Computed values

Within r²SCAN, CuZnAlS3 (space group C2221) is found to have a D_calc of 3.72 g/cc and an E_coh of 3.94 eV per atom.
Within r²SCAN, zircon-type ScVO4 (space group I41/amd) is found to have a D_calc of 3.78 g/cc and an E_coh of 6.48 eV per atom. Measurements on it find a density of 3.6 g/cm³.
PaV2O6 (space group P-31m) was studied in r²SCAN, where its D_calc equals 6.81 g/cc, its E_coh equals 6.75 eV per atom and its electronic DOS g(E_F) equals 0.672 per eV per atom.
CsFeF3 (space group P4/mmm) was studied in r²SCAN, where its D_calc equals 5.27 g/cc, its energy relative to the most stable decomposition products equals 62 meV/atom and its E_coh equals 4.23 eV per atom.